Calculated properties

| Compound | System | Method | Remark | Result |
|---|---|---|---|---|
| gas-phase formation of GeH2(OH)2 and H2 from GeH3OH and H2O by protonolysis | - | r2SCAN-D4//ωB97X-D3(BJ) | the same calculation in ωB97M-V missed its lab check on activation energies | activation enthalpy at 298 K (from separated reactants, singlet path) 139.9 kJ/mol |
| the gas-phase insertion SiCl(CH3)3 + SiF2 → CH3SiCl(CH3)SiF2CH3 | - | PBE0-D3(BJ)//ωB97X-D3(BJ) | the same calculation in ωB97M-V missed its lab check on activation energies | activation enthalpy at 298 K (from separated reactants, singlet path) 124.4 kJ/mol |
| the gas-phase protolysis Ni(CH2CHCH2)Cp + CH3SH → Ni(CH2CHCH2)(CH3S) + CpH | - | r2SCAN-D4//ωB97X-D3(BJ) | the same calculation in ωB97M-V missed its lab check on activation energies; the saddle lies below the separated products; part of the path wasn't followed, so the barrier may be higher | activation enthalpy at 298 K (from separated reactants, singlet path) 37.2 kJ/mol |
| the gas-phase protolysis MoH2(EtCp)2 + HCOOH → MoH(EtCp)2(HCOO) + H2 | - | ωB97M-V//ωB97X-D3(BJ) | this method missed its lab check on activation energies | activation enthalpy at 298 K (from separated reactants, singlet path) 131.8 kJ/mol |
| the gas-phase protolysis TiCl4 + HBr → TiBrCl3 + HCl | - | CCSD(T)//ωB97X-D3(BJ) | the same calculation in ωB97M-V missed its lab check on activation energies; its basis overbinds saddles with such heavy atoms, so the barrier is probably too low | activation enthalpy at 298 K (from separated reactants, singlet path) 56.8 kJ/mol |
| gas-phase oxidative-addition pathway from IrCl(CO)3 + SiH2Cl2 to IrH(SiHCl2)Cl(CO)3 | - | PBE0-D3(BJ)//ωB97X-D3(BJ) | the same calculation in ωB97M-V missed its lab check on activation energies | activation enthalpy at 298 K (from separated reactants, singlet path) 8.2 kJ/mol |
| gas-phase ligand exchange Rh(Me-amd)(CO)2 + GeH4 → RhH(CO)2 + GeH3N(C(CH3)(NCH3))(CH3) | Me-amd: N,N'-dimethylacetamidinate | r2SCAN-D4//ωB97X-D3(BJ) | not checked against measurements; the saddle lies below the separated products | activation enthalpy at 298 K (from separated reactants, singlet path) 55.8 kJ/mol |
| the gas-phase abstraction Ru(acac)2(CO)2 + OH → Ru(CH3C(O)CHC(CH2)O)(acac)(CO)2 + H2O | acac: acetylacetonate | PBE0-D3(BJ)//ωB97X-D3(BJ) | the same calculation in ωB97M-V missed its lab check on activation energies | activation enthalpy at 298 K (from separated reactants, doublet path) -24.3 kJ/mol |